Crystal  Space group  System  Functional  Remark  Work function [eV]
Sc3Ru2NiSn3  -  (10-10) film, about 13 Å thick (on the ordered crystal's own axes), with Lu for the outermost Sc  hybrid DFT (HSE06)  -  3.7
TaCuZn$_{2}$ (110)  P4mm, no. 99  7.9 Å film  DFT (PBEsol)  -  4.4
AgCuGa4  P4/mmm  (101) surface, 10.2 Å film  DFT (r2SCAN)  -  4.4
Ta5Te2  -  Nb substituting for Ta (next to 13 Ta and 1 Te) in a sheet, 1 in 20  optB88-vdW  -  3.9
Ag$_{2}$Cu$_{3}$  -  slab cut parallel to the (101) plane, about 8 Å thick, with In for the outermost Ag  DFT (r2SCAN)  -  4.2
Mn2AsSb  P-6m2  (11-20) surface, 5.6 Å film  v2-sregTM  -  4.6
CaMgPt$_{2}$Al (100)  I$\bar{4}$m2, no. 119  10.2 Å film  rev-vdW-DF2  -  3.9
NbW$_{2}$ (0001)  P$\bar{3}$m1, no. 164  11.0 Å film  DFT (LDA)  -  3.7
La$_{5}$IrGa$_{2}$ (100)  Pbam, no. 55  11.9 Å film  DFT (r2SCAN)  -  2.4
BaVAs$_{2}$O$_{8}$ (100)  C2/m, no. 12  4.1 Å film  DFT (PBEsol)  -  6.4
Sc$_{3}$PtGa$_{2}$Al$_{3}$ (10$\bar{1}$0)  P$\bar{6}$2m, no. 189  11.5 Å film  DFT (PBEsol)  -  3.7
Ti$_{4}$CrPd$_{3}$ (110)  P4/mmm, no. 123  6.2 Å film  DFT (r2SCAN)  doubtful  4.1
Pt$_{4}$In  -  slab cut parallel to the (100) plane, about 9 Å thick ({310} on the underlying cubic axes)  PBEsol+SOC  -  5.1
Ta4Rh5  -  (100) film, about 8 Å thick ({110} on the underlying cubic axes), with Co for the outermost Rh  DFT (PBEsol)  -  4.2
Ca$_{4}$AuZn (110)  P4/mmm, no. 123  10.3 Å film  hybrid DFT (HSE06)  -  2.9
TaMoN (11$\bar{2}$0)  R3m, no. 160  7.4 Å film  rev-vdW-DF2  -  4.1